DFT results

Within r²SCAN shifted to the HSE06 gap, CsNpSbO6 (No. 74) is found to have an onset of direct absorption at 1 per μm of 3.73 eV, a calculated onset above band gap of 0.80 eV, an onset of direct absorption at 10 per μm of 3.95 eV, a direct absorption at 589 nm of 0.00 per μm and an efficiency of an ideal solar cell 0.5 μm thick by direct absorption of 0.5 %.

CsNaPuO3 (No. 11) was studied in r²SCAN shifted to the HSE06 gap, where its onset of direct absorption at 1 per μm equals 2.86 eV, its calculated onset above band gap equals 0.13 eV, its onset of direct absorption at 10 per μm equals 3.24 eV, its direct absorption at 589 nm equals 0.00 per μm and its efficiency of an ideal solar cell 0.5 μm thick by direct absorption equals 5.9 %.

Within r²SCAN+U+rVV10 shifted to the HSE06 gap, falottaite (MnC2O4·3H2O) is found to have an onset of direct absorption at 1 per μm of 4.32 eV, a calculated onset above band gap of 0.05 eV, an onset of direct absorption at 10 per μm of 5.85 eV, a direct absorption at 589 nm of 0.00 per μm and an efficiency of an ideal solar cell 0.5 μm thick by direct absorption of 0.0 %.

NaLaCr2O8 (No. 119) was studied in r²SCAN shifted to the HSE06 gap, where its onset of direct absorption at 1 per μm equals 3.84 eV, its calculated onset above band gap equals 0.15 eV, its onset of direct absorption at 10 per μm equals 4.25 eV, its direct absorption at 589 nm equals 0.00 per μm and its efficiency of an ideal solar cell 0.5 μm thick by direct absorption equals 0.2 %.

Within r²SCAN shifted to the HSE06 gap, LiScOS (No. 14) is found to have an onset of direct absorption at 1 per μm of 4.20 eV, a calculated onset above band gap of 0.25 eV, an onset of direct absorption at 10 per μm of 4.56 eV, a direct absorption at 589 nm of 0.00 per μm and an efficiency of an ideal solar cell 0.5 μm thick by direct absorption of 0.0 %.

Within r²SCAN+rVV10 shifted to the HSE06 gap, K2TlLaBr6 (No. 146) is found to have an onset of direct absorption at 1 per μm of 4.96 eV, a calculated onset above band gap of 0.15 eV, an onset of direct absorption at 10 per μm of 5.43 eV, a direct absorption at 589 nm of 0.00 per μm and an efficiency of an ideal solar cell 0.5 μm thick by direct absorption of 0.0 %.

Within r²SCAN shifted to the HSE06 gap, Rb3LiCr2O8 (No. 164) is found to have an onset of direct absorption at 1 per μm of 4.49 eV, a calculated onset above band gap of 0.02 eV, an onset of direct absorption at 10 per μm of 4.58 eV, a direct absorption at 589 nm of 0.00 per μm and an efficiency of an ideal solar cell 0.5 μm thick by direct absorption of 0.0 %.

Li2PaBr6 (No. 163) was studied in r²SCAN+rVV10 shifted to the HSE06 gap, where its onset of direct absorption at 1 per μm equals 3.37 eV, its calculated onset above band gap equals 0.05 eV, its onset of direct absorption at 10 per μm equals 5.85 eV, its direct absorption at 589 nm equals 0.00 per μm and its efficiency of an ideal solar cell 0.5 μm thick by direct absorption equals 0.5 %.